atomic I adsorbed on Al-terminated Al3Ti(110) precovered with 10.7 C per nm², 1.4 nm² cell by rev-vdW-DF2 (remark: the surface itself rearranges; the layer rearranges into a lower form than its reference; the layer has a lower arrangement that the search missed; may include a further rebuilding of the surface) => smallest bond length between I of the adsorbate and Al of the surface 2.70 Å